Computed values

rhombohedral CdInAsTe (R3m) by r²SCAN+rVV10 -> K_0 50 GPa
rhombohedral SnGeO3 (R-3) by r²SCAN -> K_0 36 GPa
orthorhombic PtSnSe (Pca21) by r²SCAN+rVV10 -> K_0 123 GPa
monoclinic CuVO4 (C2/c) by r²SCAN+U -> K_0 14 GPa